First-principles data

* CaAuInAl (Amm2): r2SCAN meta-GGA interband contribution to ε2 at 0.5 eV 35, interband contribution to ε2 at 0.75 eV 30, interband contribution to ε2 at 1 eV 21, interband contribution to ε2 at 1.25 eV 20, interband contribution to ε2 at 1.5 eV 21, interband contribution to ε2 at 2 eV 23
* intermetallic Mg3Ag4In (#166): r2SCAN meta-GGA interband contribution to ε2 at 0.5 eV 43, interband contribution to ε2 at 0.75 eV 20, interband contribution to ε2 at 1 eV 8.2, interband contribution to ε2 at 1.25 eV 7.0, interband contribution to ε2 at 1.5 eV 9.6, interband contribution to ε2 at 2 eV 22
* CsCl-type YCd: r2SCAN meta-GGA interband contribution to ε2 at 3 eV 12, interband contribution to ε2 at 5 eV 4.7
* lanthanum iron platinum nitride (La2FePtN) (#123): r2SCAN meta-GGA interband contribution to ε2 at 3 eV 12, interband contribution to ε2 at 5 eV 8.3
* intermetallic BaSrPt2Ga2 (#164): r2SCAN meta-GGA interband contribution to ε2 at 3 eV 5.3, interband contribution to ε2 at 5 eV 3.8
* intermetallic NiIrIn2 (#123): r2SCAN meta-GGA interband contribution to ε2 at 0.5 eV 74, interband contribution to ε2 at 0.75 eV 28, interband contribution to ε2 at 1 eV 25, interband contribution to ε2 at 1.25 eV 26, interband contribution to ε2 at 1.5 eV 13, interband contribution to ε2 at 2 eV 11
* La2Pt3Ge4Si (#115): r2SCAN meta-GGA interband contribution to ε2 at 3 eV 15, interband contribution to ε2 at 5 eV 8.0
* strontium gallium nitride (SrGaN) (#129): r2SCAN meta-GGA interband contribution to ε2 at 0.5 eV 0.01, interband contribution to ε2 at 0.75 eV 0.49, interband contribution to ε2 at 1 eV 20, interband contribution to ε2 at 1.25 eV 12, interband contribution to ε2 at 1.5 eV 5.7, interband contribution to ε2 at 2 eV 4.9
* intermetallic Mg2NbRh2 (#65): r2SCAN meta-GGA interband contribution to ε2 at 0.5 eV 34, interband contribution to ε2 at 0.75 eV 33, interband contribution to ε2 at 1 eV 35, interband contribution to ε2 at 1.25 eV 35, interband contribution to ε2 at 1.5 eV 32, interband contribution to ε2 at 2 eV 24
* intermetallic Sc5Ir4Au (#123): r2SCAN meta-GGA interband contribution to ε2 at 0.5 eV 50, interband contribution to ε2 at 0.75 eV 70, interband contribution to ε2 at 1 eV 63, interband contribution to ε2 at 1.25 eV 39, interband contribution to ε2 at 1.5 eV 23, interband contribution to ε2 at 2 eV 10
* scandium rhodium carbide (ScRh3C) (#221): r2SCAN meta-GGA interband contribution to ε2 at 3 eV 18, interband contribution to ε2 at 5 eV 7.0
* intermetallic PdAuGa4 (#123): r2SCAN meta-GGA interband contribution to ε2 at 3 eV 15, interband contribution to ε2 at 5 eV 3.9